DFT results

AgAlSeSO8 [C2/m], C2/m order with 0% unlike pairs | MACE-MPA-0+D3(BJ) (machine-learned potential) (remark: doubtful: it relaxed to a cell whose proportions differ from the given one's by over 8%) | formation enthalpy -1.50 eV/atom
Fe4CoSn2 [R-3m] | PBEsol | formation enthalpy 0.03 eV/atom
Co2In [P6_3/mmc, #194] | r²SCAN | formation enthalpy 0.31 eV/atom
CaScSb2 [I4/mmm, #139] | HSE06 (remark: doubtful: it includes the strain energy of another functional's geometry) | formation enthalpy -0.80 eV/atom
TiSn2S6 [R-3] | r2SCAN+D3(BJ) | formation enthalpy -0.85 eV/atom
Pt2Ni [Immm, #71], ferromagnetic configuration | PBEsol | formation enthalpy -0.04 eV/atom
ScNb2O6 [P-1] | optB88-vdW (remark: doubtful: it includes the strain energy of another functional's geometry) | formation enthalpy -3.20 eV/atom
WRuCu [I4mm] | MACE-MPA-0 (machine-learned potential) | formation enthalpy 0.15 eV/atom
Ca4ZnTe4S [Immm, #71] | LDA (remark: doubtful: it includes the strain energy of another functional's geometry) | formation enthalpy -1.48 eV/atom
NbTiIr6 [P-6m2, #187] | LAK | formation enthalpy -0.71 eV/atom
MgCu5 [P-62m, #189] | r²SCAN | formation enthalpy -0.02 eV/atom
MgNb2Pt9 [P4/mmm, #123] | r²SCAN | formation enthalpy -0.71 eV/atom
RbKHgSb [F-43m, #216] | MS-B86bl | formation enthalpy -0.21 eV/atom
PbCd3S3Te [R3m, #160] | MACE-MPA-0 (machine-learned potential) | formation enthalpy -0.50 eV/atom
InGa6As3Sb4 [R3m] | r²SCAN | formation enthalpy -0.26 eV/atom
WMo2Se4Te2 [P3m1, #156] | HSE06 (remark: doubtful: it includes the strain energy of another functional's geometry) | formation enthalpy -0.53 eV/atom